Computed values

crystal & space group & method & calculated least direct gap by G0W0 with spin-orbit coupling [eV] & calculated excess of the least direct gap over the band gap by G0W0 with spin-orbit coupling [eV] \\
\hline
PbIF & P4/nmm & G0W0@r2SCAN (with r2SCAN's spin-orbit coupling added) & 3.04 & 0.00 \\
Li$_3$LuBi$_2$S$_6$ & P-3m1 & G0W0@r2SCAN (with r2SCAN's spin-orbit coupling added) & 1.70 & 0.03 \\
stibiocolumbite (NbSbO$_4$) & - & G0W0@r2SCAN (with r2SCAN's spin-orbit coupling added) & 4.29 & 0.18 \\
cubic K$_2$Sn$_2$O$_3$ & - & G0W0@r2SCAN (with r2SCAN's spin-orbit coupling added) & 2.39 & 0.03 \\
PtSnS & P2$_1$3 & G0W0@r2SCAN (with r2SCAN's spin-orbit coupling added) & 1.42 & 0.29 \\
Na2Li2CaP2 & R-3m & G0W0@r2SCAN & 2.56 & 0.13 \\
sodium tetraiodoaluminate & I-4 & G0W0@r2SCAN (with r2SCAN's spin-orbit coupling added) & 5.90 & 0.00 \\
RaHgO$_2$ & R-3m & G0W0@r2SCAN (with r2SCAN's spin-orbit coupling added) & 4.41 & 0.26 \\
Cs$_2$GeTeSe$_2$ & C2/m & G0W0@r2SCAN (with r2SCAN's spin-orbit coupling added) & 3.01 & 0.07 \\
orthorhombic lithium thioindate & - & G0W0@r2SCAN (with r2SCAN's spin-orbit coupling added) & 3.88 & 0.00 \\
KSb$_3$O$_4$I$_2$ & P1 & G0W0@r2SCAN (with r2SCAN's spin-orbit coupling added) & 3.49 & 0.11 \\
NaLiZnBr$_4$ & I-4 & G0W0@r2SCAN (with r2SCAN's spin-orbit coupling added) & 6.29 & 0.00 \\
scandium oxyfluoride & Pmn2$_1$ & G0W0@r2SCAN & 7.56 & 0.00 \\
KCaI3 & Cmcm & G0W0@r2SCAN (with r2SCAN's spin-orbit coupling added) & 6.09 & 0.14 \\
TlSe3Cl & P2 & G0W0@r2SCAN (with r2SCAN's spin-orbit coupling added) & 2.90 & 0.52 \\
BeB$_2$Te$_4$ & I-4 & G0W0@r2SCAN (with r2SCAN's spin-orbit coupling added) & 2.09 & 0.55 \\
Sc2O2(OH)F & Pm & G0W0@r2SCAN & 7.66 & 0.32 \\
LiSi$_7$S & P-3m1 & G0W0@r2SCAN & 2.25 & 0.79 \\
SnICl & Pca2$_1$ & G0W0@r2SCAN (with r2SCAN's spin-orbit coupling added) & 3.70 & 0.03 \\
Sr$_8$H$_8$I$_5$Br$_3$ & P4mm & G0W0@r2SCAN (with r2SCAN's spin-orbit coupling added) & 5.39 & 0.04 \\
LiNbO3-type magnesium titanate & - & G0W0@r2SCAN & 5.86 & 0.18 \\
alpha-PbO2-type calcium chloride & - & G0W0@r2SCAN & 8.97 & 0.00 \\
KAgO & I4/mmm & G0W0@r2SCAN (with r2SCAN's spin-orbit coupling added) & 3.51 & 0.32 \\
LiTlMg$_2$Te$_3$ & P3m1 & G0W0@r2SCAN (with r2SCAN's spin-orbit coupling added) & 3.07 & 0.60 \\
BiSbO$_3$ & Cc & G0W0@r2SCAN (with r2SCAN's spin-orbit coupling added) & 3.69 & 0.04 \\
Sr3WO6 & R-3 & G0W0@r2SCAN (with r2SCAN's spin-orbit coupling added) & 5.27 & 0.16 \\
Ba2Zn2As2O & C2/m & G0W0@r2SCAN (with r2SCAN's spin-orbit coupling added) & 1.73 & 0.10 \\
CsSnAsF$_6$ & R3m & G0W0@r2SCAN (with r2SCAN's spin-orbit coupling added) & 7.36 & 0.00 \\
Cs$_2$AgBi & Cmcm & G0W0@r2SCAN (with r2SCAN's spin-orbit coupling added) & 1.76 & 0.19 \\
K$_2$TaNbO$_6$ & R3m & G0W0@r2SCAN (with r2SCAN's spin-orbit coupling added) & 3.67 & 0.00 \\
TlSbO3 & Fd-3m & G0W0@r2SCAN (with r2SCAN's spin-orbit coupling added) & 1.92 & 0.65 \\
CsNa$_2$As & Fm-3m & G0W0@r2SCAN (with r2SCAN's spin-orbit coupling added) & 1.73 & 0.00 \\